Calculated properties

the study of a defect (r2SCAN, against HSE06's band edges) run on CaTa4O11 [P6322], Zr on Ta's site finished: formation energy of the dopant with the Fermi level at midgap = 0.45 eV